Simulation summary

r²SCAN gives S replacing O (S_O) in SrScPO (Pmc2₁) (1 of 8 replaced) a unit-cell parameter a of 4.628 Å, a lattice parameter b of 6.859 Å, a c lattice constant of 6.123 Å, a mean dopant-site bond length (CN = 2) of 2.448 Å and a volume change per atom of 2.268 %.

r²SCAN gives Te replacing S (Te_S) (site 1 of 5) in 15R-ZnS (1 of 15 replaced) a unit-cell parameter a of 3.841 Å, a c lattice constant of 47.23 Å, a mean dopant-site bond length (CN = 4) of 2.570 Å and a volume change per atom of 2.705 %.